Calculated properties

Sc3MgFe2Si4 [Cm] by DFT-r2SCAN => E_form -0.56 eV/atom
Pd2RhTe2 [Ibam], non-spin-polarized by DFT-r2SCAN => E_form -0.38 eV/atom
perovskite ErGaO3 by DFT-PBE => E_form -2.71 eV/atom
Co7Si [Im-3m] by DFT-r2SCAN => E_form -0.11 eV/atom
Tl2MoO4 [P-3m1] by DFT-PBE => E_form -1.57 eV/atom
LuB4 [P4/mbm] by DFT-r2SCAN => E_form -0.60 eV/atom
CsMn2Sb2 [P-3m1] by DFT-r2SCAN => E_form -0.36 eV/atom
Cs3Fe4(PO4)4 [P-4] by DFT-r2SCAN => E_form -2.12 eV/atom
Rh3IrAl4 [P4/mmm] by DFT-r2SCAN => E_form -1.14 eV/atom
Ca3Cu [Pnma] by DFT-PBE => E_form -0.07 eV/atom
LiInI2 [I4/mcm] by DFT-HSE06 => E_form -0.91 eV/atom
Ca5In2Te3Cl10 [R-3m] by r2SCAN+rVV10 => E_form -2.17 eV/atom
Mn5ZrSi8O24 [C222] by r2SCAN+U+rVV10 => E_form -2.83 eV/atom
AgF2 [Cmce] by r2SCANh => E_form -1.33 eV/atom; vs lab value: AgF2 (Pbca): formation enthalpy -86 kcal/mol (298 K)
LaZrSbO6 [P312] by DFT-PBE => E_form -2.66 eV/atom
Hf4In3 [P6/mmm] by DFT-PBE => E_form -0.12 eV/atom
α-AlF3 [R-3c] by DFT-PBE => E_form -3.52 eV/atom; vs lab value: formation enthalpy -1510.4 kJ/mol, or -3.9136 eV/atom (hexagonal, 298 K)
YZn3P3 [R3m] by r2SCAN+rVV10 => E_form -0.74 eV/atom
LiUI6 [C2] by r2SCAN+rVV10 => E_form -1.02 eV/atom
enargite-type Cu3PS4 by DFT-r2SCAN => E_form -0.37 eV/atom
LiAsSe2 [P21/c] by DFT-r2SCAN => E_form -0.58 eV/atom
Cl2·2H2O [C2] by r2SCAN+D4 => E_form -0.81 eV/atom
CsAsF6 [R-3m] by DFT-PBE => E_form -2.45 eV/atom
BaIr2SnGe [P4/nmm] by DFT-r2SCAN => E_form -0.56 eV/atom
Na2VF6 [P-31m] by r2SCAN+U => E_form -3.08 eV/atom
InNbF6 [Fm-3m] by DFT-PBE => E_form -2.85 eV/atom
MgAs4 [P41212] by r2SCAN+rVV10 => E_form -0.30 eV/atom; vs lab value: formation enthalpy -126 kJ/mol (298 K)
ZnSbO2F [P21] by HSE06+D3 => E_form -1.63 eV/atom
NaAl(SO4)2 [C2/m] by DFT-HSE06 => E_form -1.93 eV/atom
CsAg2I3 [Cmcm] by r2SCAN+rVV10 => E_form -0.79 eV/atom
KBaHgBi [Pbcm] by DFT-r2SCAN => E_form -0.70 eV/atom
RhSn4 [Pmma] by DFT-r2SCAN => E_form -0.17 eV/atom